First-principles data

amorphous SiO2 with 4.1 OH per nm², etch step (*O)Si(OH)3 + H2O(g) → *OH + Si(OH)4(g) (H2O breaking the last Si-O back bond, with a neighbouring group of the surface as the proton's relay; once the site has reacted with 2 H2O), at the Si that starts bonded to O at 1.62, O at 1.63, O at 1.63 and O at 1.63 Å, whose 1.63 Å bond breaks, 1.45 nm² cell by r²SCAN+rVV10 (remark: one patch of a glass that a learned potential made; one site of one small amorphous model; the surface is metastable, as it has a lower form) -> length of the new O-H bond in the product (shorter of two) 0.96 Å, length of the new O-H bond in the product (longer of two) 0.97 Å